Computed values

Calculations on carbon interstitial close to the amorphous Al<sub>2</sub>O<sub>3</sub>/amorphous InGaZn<sub>4</sub>O<sub>7</sub> interface (0.1 Å into the amorphous Al2O3 from interface 2, bonded to 2 O + 1 Zn at charge +3, bonded to 1 Ga + 1 O + 1 Zn at charge 0) with TASK (remark: one site in one model; one charge is only metastable; the glass itself may hold the carrier; includes a wider rearrangement of the stack; the defect moves or rebonds away from this site; the same calculation in HSE06 missed its lab check) yield a transition level above valence band of amorphous InGaZn4O7 (+3/+2) of -0.17 eV.

With HSE, we obtain for Si substituting for Hf near the a-HfO<sub>2</sub>/a-InGaZn<sub>4</sub>O<sub>7</sub> interface (7-coordinated site (all O) in amorphous HfO<sub>2</sub>, 2.5 Å away from interface 1) (remark: one site in one model; a metastable level; includes a wider rearrangement of the stack; not converged with the cell's size; this method missed its lab check) a transition level above valence band of amorphous InGaZn4O7 (+1/0) of 1.36 eV, a transition level below conduction band of amorphous InGaZn4O7 (+1/0) of 1.11 eV, a transition level above valence band of amorphous HfO2 (+1/0) of 1.13 eV and a transition level below conduction band of amorphous HfO2 (+1/0) of 4.42 eV.